HSE06 ΔSCF on r2SCAN geometries run on amorphous InGaZnO4, In atom (with a share of the trapped electrons; neighbours O at 2.14, 2.17, 2.19, 2.21 and 2.24 Å; nearest metal Ga at 2.74 Å; 4.63 Å from the defect) at interstitial H (charge -1; as a hydroxyl; nearest metals Ga at 2.5 Å, Ga at 2.7 Å, In at 2.8 Å, Ga at 3.2 Å and Zn at 3.2 Å) (remark: not checked against measurements; a learned potential made the glass; it may ionize in a larger cell; metals trap two of the electrons, and in HSE06 such forms are almost never as stable as charge +1; includes a lasting rearrangement of the glass; without the cell's charged background, about 0.2 eV higher per unit of positive charge) finished: core-level In 3d binding-energy shift (relative to its element's mean in the defect-free film) = -0.64 eV